DFT results

tantalum rhodium gallium antimonide Ta2Rh2GaSb (space group I-42d) / DFT-r2SCAN / Ta 5d orbital occupancy per atom: 3.8 / centroid of the occupied Ta 5d PDOS (E_VBM = 0): -2.15 eV / Rh 4d orbital occupancy per atom: 8.2 / centroid of the occupied Rh 4d PDOS (E_VBM = 0): -3.19 eV / Ga 4s orbital occupancy per atom: 1.2 / centroid of the occupied Ga 4s PDOS (E_VBM = 0): -6.40 eV
Ba-Pd-Ga compound BaPd5Ga2 (space group Immm) / DFT-r2SCAN / mean Bader basin volume V_Bader of Ba: 24.4 Å^3 / mean Bader basin volume V_Bader of Pd: 19.4 Å^3 / mean Bader basin volume V_Bader of Ga: 13.4 Å^3
NiCaGeN (space group P4/nmm) / DFT-r2SCAN / hyperbolic spectral bandwidth Δ(ħω): 0.00 eV / mean interband ε″ (800–2500 nm): 6.8
SrBiAuSe3 (space group P21/m) / r²SCAN+rVV10 / Fermi-level density of states g(E_F) in the presence of SOC: 0.08 per eV per atom
PdY6As2Se3 (space group C2/m) / DFT-r2SCAN / single-crystal elastic constant C44: 68.6 GPa / single-crystal elastic constant C55: 33.4 GPa / single-crystal elastic constant C66: 33.8 GPa / single-crystal elastic constant C15: 11.2 GPa / single-crystal elastic constant C25: -7.3 GPa / single-crystal elastic constant C35: -7.2 GPa
Ti3Mn5Ca5Sr3O24 (space group P1) / r²SCAN+U / energy above hull (E_hull): 25 meV atom⁻¹ / ρ: 4.81 g/cm^3
strontium palladium zinc antimonide Sr2Pd3ZnSb4 (space group P-4m2) / DFT-r2SCAN / Sr 4d partial density of states at the Fermi level per eV per Sr atom: 0.20 / Pd 4d partial density of states at the Fermi level per eV per Pd atom: 0.27 / Zn 3d partial density of states at the Fermi level per eV per Zn atom: 0.009 / Sb 5s partial density of states at the Fermi level per eV per Sb atom: 0.037 / Sb 5p partial density of states at the Fermi level per eV per Sb atom: 0.39
Ni-Pt-Zn compound Ni2PtZn (space group I-4m2) / DFT-r2SCAN / saturation magnetic polarisation J_s: 0.35 T / P(E_F): -62 %
Eu-Ni compound EuNi2 (space group Fd-3m) / DFT-r2SCAN / unscreened intraband plasma energy: 3.11 eV / lowest plasmon frequency: 9.14 eV / Q_LSP (−ε′/ε″) at 633 nm: 0.07 / solar energy absorption of an opaque layer: 42 % / T_lum (film thickness 10 nm): 22 % / mean interband ε″ (800–2500 nm): 36
ZnTiLa2Sb2O2 (space group P-4m2) / DFT-r2SCAN / magnetic moment: 0.00 μB/atom
CeV2O6(IO3) (space group Pbcm) / DFT-r2SCAN / energy offset ΔE to the next same-spin valence band: 0.00 eV / energy spacing ΔE between the α- and β-spin valence-band tops: 0.01 eV
Ca2La (space group Cmcm) / DFT-r2SCAN / volume scaling exponent of the magnetic moment: 0.51 / B: 19.8 GPa
Ba-Au compound Ba2Au (space group Pbca) / DFT-r2SCAN / nearest-neighbour Ba–Au distance: 3.26 angstrom
cesium rubidium copper antimonide Cs3Rb2CuSb2 (space group R-3m) / r²SCAN+rVV10 / m_e*: 0.24 mₑ
Li2TeBr6 (space group P-31m) / r²SCAN+rVV10 shifted to the HSE06 gap / refractive index extrapolated to infinite wavelength: 2.35 / electronic part of the relative permittivity (ε_el): 5.52 / refractive index at a wavelength of 589 nm: 2.60 / long-wavelength refractive-index anisotropy: 0.066 / Δn at 589 nm: 0.084 / constringence: 5.6
K2Mn3(SO4)3(OH)2·2H2O (space group Cmc21) / r²SCAN+U / atomic volume: 11.6 Å^3/atom